Ge₆S₂SeTe₃ [Pmmm, no. 47] by PBEsol => heat of formation -0.10 eV per atom
Nb4Mo2Si3Ge [Immm] by r²SCAN => heat of formation -0.53 eV per atom